Computed values

ScPdZn [#63], (001) slab, top layer a half layer of Zn, then ScPd
functional: r2SCAN
surface energy: 1.48 J/m²

α-quartz-type GaAsO4 [P3121], Cl on O's site, site 6c at 0.1 0.7 0.79
functional: HSE06
transition level above valence band (+1/-1): 4.15 eV
transition level below conduction band (+1/-1): 1.26 eV

Cd3SeS2 [#43], Co_{Cd} center, site 16b at 0.01 0.08 0.5
functional: r2SCAN+rVV10 with HSE06 band edges
remark: further charges may be stable
unpaired electrons (charge +1): 4
unpaired electrons (charge 0): 3

Ta8CN7 [#225], (311) slab, top layer a half layer of Ta, then CN3, 4 Ta and 4 N
functional: r2SCAN
work function: 4.01 eV